First-principles data

crystal; space group; case; theory; remark; result
Sc₃Pd₂Ru intermetallic; P4/mmm; -; DFT-PBEsol; -; "lowest q = 0 optical phonon frequency ν_opt (minus sign if imaginary) 83.36 cm^-1; phonon resistivity ρ_ph perpendicular to c at room temperature 12.11 μΩ-cm; c-axis electron-phonon resistivity at room temperature 7.541 μΩ-cm; λ_ep 0.206; electron mean free path at room temperature 12.43 nm"
Ti₃RuRh₂ intermetallic; P4/mmm; -; OFR2; -; calculated VBM–CBM gap 0.00 eV
Zn₂CdAl₂ intermetallic; I4/mmm; -; DFT (LDA); -; near-Fermi-level density of states (DOS, window half-width ≈ 0.2 eV) 0.352 states/eV per atom
TiW₃ intermetallic; Fm-3m; -; PET-OMAD-S (machine-learned potential); -; atomic volume 15.5 Å3/atom
HfAuZnIn; F-43m; -; DFT-r2SCAN; -; enthalpy of formation -0.20 eV per atom
SrCa₂NAs; P4/mmm; -; DFT-r2SCAN; without LO-TO splitting; ω_max(Γ) 347 cm^-1
Ce2N2Te; P-3m1; -; DD-RSH-CAM; -; calculated VBM–CBM gap 1.05 eV
cesium potassium silver antimonide (Cs₃K₂AgSb₂); R-3m; -1.5% biaxial strain in the (0001) plane; DFT-HSE06; -; atomic volume 41.4 Å3/atom
InGa₅B₂Sb₈; R3m; -1% uniaxial strain along [11-20]; DFT-r2SCAN; -; average lateral strain 0.217 %
sodium lithium strontium bromide (NaLiSrBr₄); Cm; at 3 GPa; DD-RSH-CAM; -; calculated VBM–CBM gap 7.29 eV
sodium thallium bismuth iodide (Na₂TlBiI₆); R3; -; r2SCAN+D4; doubtful; effective mass of electrons 0.78 mₑ
YGaCO; R-3m; -; DFT-HSE06; -; atomic volume 13.6 Å3/atom